First-principles data

SrTh2N2F4 [I4/mmm, tetragonal] was studied in r2SCAN+rVV10, where its static dielectric constant κ equals 14. Within r²SCAN, rhombohedral CsGeCl3 [R3m] is found to have a static dielectric constant κ of 11. Within HSE06, Ca2(CN2)F2 [C2/m, monoclinic] is found to have a static dielectric constant κ of 6. Within r²SCAN, body-centered tetragonal NbO2 [I4_1/a, tetragonal] is found to have a static dielectric constant κ of 31. In the lab, it shows a static permittivity of 17.5 (low-temperature tetragonal, along c, 298 K, IR reflectance oscillator fit).